DFT results

With r2SCAN+rVV10, we obtain for MgHgP4 (Pc) a ΔH_f of -0.2 eV atom⁻¹.
Calculations on NaBiTi2O6 (Pc) with DFT (r2SCAN) yield a volume per atom of 12 Å³ per atom.
Calculations on monoclinic BaIn2Br4 (C2, #5) with r2SCAN+rVV10 yield a magnetic moment of 0.0 μB per atom.
Calculations on monoclinic GaAsP2O8 (C2/c, #15) with G0W0 from r2SCAN (with r2SCAN's spin-orbit coupling added) yield a calculated minimum direct band gap (G0W0+SOC) of 7.42 eV and a calculated direct QP gap minus fundamental QP gap (G_0W_0, SOC included) of 0.07 eV.
With DFT (r2SCAN), we obtain for tetragonal HZO (I4_1/a, #88) a ΔH_f of -3.7 eV atom⁻¹.
With r2SCAN+rVV10, we obtain for ZnSb2 (I4122) a volume per atom of 27 Å³ per atom.
With r2SCAN+rVV10, we obtain for monoclinic CdSO4·H2O (P2_1/c, #14) a volume per atom of 11 Å³ per atom.
With DFT (r2SCAN), we obtain for orthorhombic ZrBrCl2 (Cmcm, #63) a width of the transparency window above the lowest plasmon of 2.26 eV, an energy width of the hyperbolic regime of 1.82 eV, a chroma of 33, a lightness L* of 48, a CIE a* of 27 and a b* of 20.
With DFT (r2SCAN), we obtain for hexagonal MgPtSn (P-62m, #189) a ΔH_f of -0.6 eV atom⁻¹.
Calculations on CsK4LiSb2 (P63/mmc) with r2SCAN+rVV10 yield a density of 2.72 g/cm3, an energy above the convex hull of competing phases of 23 meV per atom and a cohesive energy (E_coh) of 2.04 eV atom⁻¹.
Calculations on trigonal CaZnAsI (P-3m1, #164) with DFT (r2SCAN) yield a m*_DOS,e of 0.46 m_e, a m*_e along the lightest axis of 0.11 m_e, a CB to CB+1 separation ΔE at the CBM k-point of 1.20 eV, a density of states effective mass of holes m_dh of 1.72 m_e, a smallest principal effective mass of holes of 0.49 m_e and a maximum eigenvalue of the hole effective-mass tensor of 36.63 m_e.
With rev-vdW-DF2, we obtain for rhombohedral GeSe (R3m) a magnetic moment of 0.0 μB per atom.
With r2SCAN+rVV10, we obtain for orthorhombic K4TiWP4 (I222, #23) (remark: the magnetic order is undecided) a magnetic moment of 0.0 μB per atom.
Calculations on rhombohedral Na2Pt(BO3)2 (R-3, #148) with DFT (r2SCAN) yield a density of 5.30 g/cm3, an energy above the convex hull of competing phases of 11 meV per atom and a cohesive energy (E_coh) of 5.32 eV atom⁻¹.
With optB86b-vdW, we obtain for orthorhombic (NO2)PF6 (Cmmm, #65) a magnetic moment of 0.0 μB per atom.
With r2SCAN+rVV10, we obtain for rhombohedral silver indium selenide (R-3m, #166) a ΔH_f of -0.5 eV atom⁻¹. In experiments on AgInSe2 (I-42d), the formation enthalpy is -241.8 kJ/mol.
Calculations on Li2(BH4)Br (Pna21) with r2SCAN, of the electrons alone, at long wavelengths yield a refractive index n of 1.609 and an optical birefringence of 0.009.
Calculations on cubic La2MgTl (Fm-3m, #225) with DFT (r2SCAN) yield a density of 6.70 g/cm3, a cohesive energy (E_coh) of 3.26 eV atom⁻¹ and a Fermi-level density of states of 0.991 per eV per atom.
Calculations on wolframite-type scandium tantalate (P2/c, #13) with DD-r2SCANH with spin-orbit coupling yield a DD-r²SCANH direct–fundamental gap difference E_g,dir − E_g of 0.00 eV.
Calculations on Na2Be3O4 (R32) with DFT (r2SCAN) yield a density of 2.75 g/cm3, an energy above the convex hull of competing phases of 54 meV per atom and a cohesive energy (E_coh) of 5.19 eV atom⁻¹.
Calculations on monoclinic nitryl hexafluorobromate (P2/m, #10) with r2SCAN+D4 yield a density of 3.06 g/cm3 and an energy above the convex hull of competing phases of 4 meV per atom.
Calculations on tetragonal Ta4Ni2H3 (P-4m2, #115) with DFT (r2SCAN) yield a maximum phonon frequency ω_max at the Gamma point (no NAC) of 1482 cm^-1, a lowest optic-mode frequency ω_opt,min of 75 cm^-1 and a frequency ω for in-phase motion of hydrogen and its periodic copies of 1359 cm^-1.
Calculations on cubic Zr3Sn (Fm-3m, #225) with DFT-PBE yield a largest local moment of 0.38 μB, a magnetisation μ_0M of 0.11 T, an unsigned degree of spin polarisation at E_F of 23 % and an E(lowest non-FM order) − E(FM) of 11 meV per magnetic atom.
With DFT (r2SCAN), we obtain for orthorhombic Al3Ge5Si2As2 (Pmm2, #25) a calculated electronic band gap of 0.0 eV.